First-principles data

Q: What does rev-vdW-DF2 give for *Ni(CH3C(O)CHC(CH2)O)(acac) → *Ni(acac) + *CH3C(O)CHC(CH2)O over NiSi(111) (Ni/Si termination, acac = acetylacetonate) (acac: acetylacetonate) (remark: the surface itself rearranges; close to its periodic image, so may depend on the cell's size; the barrier may be too low, as DFT didn't follow the whole path)?
A: The Ni-O bond length in the transition state (breaking bond) is 2.76 Å, the ν‡ (magnitude of the imaginary frequency, fixed slab) is 19 1/cm, the q_ads(TS), net Bader charge is -3.70 e and the ΔE_ZPE‡ for the forward reaction is 0.00 eV.